V4AuC3 (space group P63/mmc) by r²SCAN → net magnetic moment μ 0.0 μB per atom
Fe₅Si₂Te₂ (space group #84) by r²SCAN → maximum atomic magnetic moment μ_max 2.88 μ_B, J_s 0.00 T, absolute DOS spin polarization at E_F 0.00 %, ferromagnetic stabilization energy relative to the lowest competing magnetic order -19 meV per magnetic atom
Ca₂Pt(OH)₂S₂ (space group #12) by r²SCAN → ρ 4.59 g/cm3, energy relative to the most stable decomposition products 58 meV atom⁻¹, cohesive energy of the solid 4.63 eV per atom
CaLaCoNiAl₄ (space group #11), (001) face by RPBE (remark: on (001), next to Al, Ca and La) → RPBE activation energy for N₂ dissociation from the gas phase 0.42 eV, ΔE‡(N₂* dissociation, RPBE) 0.94 eV, transition-state energy E_TS for dissociative adsorption of N₂ with the RPBE functional 0.42 eV, dissociative chemisorption energy of N₂ with fragments on neighbouring sites at the RPBE level -0.98 eV
Hf₆C₅As₂ (space group #164) by r2SCAN+rVV10 → enthalpy of formation -1.0 eV per atom
Zn₄GeTe₅ (space group #82), point defect Hᵢ by r2SCAN+rVV10, against HSE06's band edges → acceptor ionization energy 0.53 eV, deepest defect transition level, from the nearer of the VBM and CBM 0.53 eV, H⁺ interstitial formation energy at the valence band edge 1.31 eV
SrMgTe₂ (space group #166) by r²SCAN → net magnetic moment μ 0.0 μB per atom
CaAcAlHfO₆ (space group #7) by r²SCAN → ρ 7.73 g/cm3, energy relative to the most stable decomposition products 44 meV atom⁻¹, cohesive energy of the solid 6.85 eV per atom
6H-perovskite Ba₃ZrIr₂O₉ by r²SCAN → net magnetic moment μ 0.0 μB per atom
NbNi₂ (space group #71) by r²SCAN → computed E_gap 0.0 eV
NiPd₂Te₂ (space group #5), (001) face, sites: 1 by RPA, on RPBE's structures → E_ads^RPA(OH) 0.99 eV
HfTaNb₄Ge₆Sb₅Te (space group #99) by r²SCAN → enthalpy of formation -0.4 eV per atom
Hg3ZnS4 (space group P-43m) by r2SCAN+rVV10 → enthalpy of formation -0.4 eV per atom
Cu₇Mn₄InGe₄Se₁₆ (space group #1) by HSE06 → mean atomic volume 24 Å^3/atom
SrLa₂Bi₃ (space group #164) by r2SCAN+rVV10 → bulk modulus B 43 GPa
AgSbO3 (space group Pmma) by r²SCAN → net magnetic moment μ 0.0 μB per atom
D023 titanium trialuminide, (114) face by r²SCAN → vacuum work function 4.4 eV
HfGe (space group #225) by r²SCAN → mean atomic volume 20 Å^3/atom
Pb2ZnSi2O7 (space group P-421m) by HSE06 → computed E_g^dir 4.17 eV
In₁₈MoN₂₀ (space group #31), (120) face by r²SCAN → surface formation energy 1.4 J m-2
sodium bismuth disulfide (space group #92) by r²SCAN → enthalpy of formation -0.9 eV per atom
HfV₁₀O₂₇ (space group #1) by HSE06 → computed E_g^dir 3.12 eV, ρ 2.46 g/cm3
Ag2GeO3 (space group I4/m) by HSE06 → computed E_gap 1.7 eV [experimental value: Ag2GeO3 (phase not stated): band gap = 1.8 eV]
Ba9Zn8C48 (space group P-6m2) by r2SCAN+rVV10 → enthalpy of formation -0.1 eV per atom
IrPt₃Si₂ (space group #47), (102) face by r²SCAN → surface formation energy 1.9 J m-2
NaPd3AsP5 (space group C2/c) by PBEsol → shear elastic modulus 46 GPa, Young modulus 119 GPa
YGe (space group Cmcm), dilute Ga solute by r²SCAN → dissolution energy of gallium -0.25 eV, Ga solution enthalpy at saturation 0.21 eV, relaxation volume of the Ga solute 2.1 Å³, ΔH_sol(saturation) − ΔH_sol(elemental reference) 0.46 eV
BaSrOCl₂ (space group #12) by r2SCAN+U ΔSCF, scaled to measurement → estimated E_abs (Ce³⁺, lowest 4f→5d) 2.95 eV
ZrMo3O8 (space group P3m1) by r²SCAN → bulk modulus B 198 GPa
Y₂Hf₃N₆ (space group #12) by r²SCAN → bulk modulus B 187 GPa
LuAg₃O₆ (space group #152) by r²SCAN → ρ 7.48 g/cm3, energy relative to the most stable decomposition products 56 meV atom⁻¹, cohesive energy of the solid 4.01 eV per atom
Sr₄ThO₂(O₂)₄ (space group #87), (121) face by r²SCAN → ionization energy 4.2 eV